Computed values

According to DFT-HSE06, a Sn$_{3}$Nb$_{2}$(010) slab (Cmce) (10.1 Å thick film) has a workfunction of 4.9 eV.
At the WC level, a Zn$_{2}$Rh$_{3}$Mo(101) slab (P4/mmm) (8.2 Å thick film) shows a workfunction of 4.4 eV.
At the HISS level, an AgRhTi$_{4}$(110) slab (P4/mmm) (6.4 Å thick film) shows a workfunction of 4.0 eV.
According to r²SCAN+D3(BJ)-ATM, the (10-10) surface of Ti2ZnN (P63/mmc) (12.9 Å film) has a workfunction of 4.0 eV.
According to HSE12s, a Sn$_{3}$Pd$_{2}$Ca$_{3}$(010) slab (C2/m) (11.5 Å thick film) has a workfunction of 4.0 eV.
According to DFT-HSE06, a (101) film of YAuBi2 (about 8 Å thick ({112} on the underlying tetragonal axes), with Sn for the outermost Bi) has a workfunction of 4.4 eV.
At the DFT-PBEsol level, the (001) surface of BiO2 (C2/c) (14.6 Å film) shows a workfunction of 6.4 eV.
At the DFT-r2SCAN level, a MnCr$_{2}$V(100) slab (I4/mmm) (6.0 Å thick film) (remark: doubtful) shows a workfunction of 4.8 eV.
At the HSEsol level, a two-dimensional (2D) nanosheet of Ti$_{2}$HfTe$_{6}$ shows a workfunction of 4.9 eV.
According to r²SCAN+SOC, a PdHfAs(10-10) slab (P-62m) (5.7 Å thick film) has a workfunction of 3.9 eV.
According to DFT-PBEsol, an Y$_{2}$Sb(100) slab (P4/nmm) (8.8 Å thick film) has a workfunction of 3.3 eV.
According to DFT-PBEsol, a V$_{2}$Ti(110) slab (I4/mmm) (10.7 Å thick film) has a workfunction of 4.7 eV.
At the TASK level, a two-dimensional (2D) nanosheet of GeP (P-3m1) (N = 4 layers) shows a workfunction of 4.3 eV.
At the DFT-HSE06 level, the (101) surface of Hf3Ru2Ir (P4/mmm) (9.2 Å film) shows a workfunction of 3.4 eV.
At the DFT-r2SCAN level, a Ti$_{6}$BP$_{2}$(10-10) slab (P-62m) (11.3 Å thick film) shows a workfunction of 3.8 eV.
At the N12 level, an AlPt$_{2}$CaSi(100) slab (P4/nmm) (4.1 Å thick film) (remark: doubtful) shows a workfunction of 3.1 eV.
At the DFT-r2SCAN level, a NiCo$_{3}$(100) slab (I4/mmm) (7.0 Å thick film) shows a workfunction of 4.5 eV.
According to r²SCAN+D3(BJ)-ATM, the (001) surface of ScZnSn (Pnma) (12.3 Å film) has a workfunction of 4.4 eV.
According to DFT-r2SCAN, an α-WP$_{2}$(010) slab (9.4 Å thick film) has a workfunction of 4.9 eV.
According to DFT-PBEsol, a Ni$_{5}$ZrB$_{2}$(010) slab (Immm) (15.2 Å thick film) has a workfunction of 4.2 eV.
At the DFT-PBEsol level, the (100) surface of IrPt3 (P4/nmm) (5.5 Å film) shows a workfunction of 5.7 eV.
According to DFT-HSE06, a Mo$_{5}$NbTa$_{4}$(101) slab (P4/mmm) (9.4 Å thick film) has a workfunction of 3.9 eV.
At the DFT-r2SCAN level, a Pd$_{5}$Ge(110) slab (C2/m) (8.9 Å thick film) shows a workfunction of 5.0 eV.
At the DFT-HSE06 level, a Zn$_{3}$Ni$_{4}$Mn$_{2}$(001) slab (C2/m) (14.7 Å thick film) (remark: doubtful) shows a workfunction of 4.0 eV.
At the vdW-DF-cx level, a film, in (10-10) orientation, of SnAg$_{6}$Sr$_{2}$ (thickness: approx. 10 Å, indexing: ordered cell, substitution: Cu for outermost Ag) shows a workfunction of 2.6 eV.
According to r²SCAN+SOC, a Nb$_{4}$O$_{5}$(001) slab (P4$_{2}$/nmc) (4.8 Å thick film) has a workfunction of 4.2 eV.
According to r²SCAN+SOC, a MnPrSi(100) slab (P4/nmm) (3.9 Å thick film) has a workfunction of 2.9 eV.
According to DFT-r2SCAN, an AuV$_{8}$(100) slab (I4/mmm) (13.3 Å thick film) (remark: doubtful: a missing or small moment may come from starting with too little spin, or none) has a workfunction of 3.9 eV.
At the DFT-PBEsol level, substitutional Br on the Se site (BrSe) (next to 2 Hf and 1 Te) in a sheet of HfTeSe$_{4}$ (1/24 substitution) (remark: doubtful) shows a workfunction of 4.5 eV.
According to N12, a SnZrHf(100) slab (P4/nmm) (10.2 Å thick film) has a workfunction of 3.6 eV.
At the MS-PBEl level, a Pd$_{4}$BaGe$_{4}$(100) slab (I4/m) (8.6 Å thick film) shows a workfunction of 3.9 eV.
At the DFT-PBEsol level, the (100) surface of LaRuIrGa2 (I-4m2) (8.7 Å film) shows a workfunction of 4.2 eV.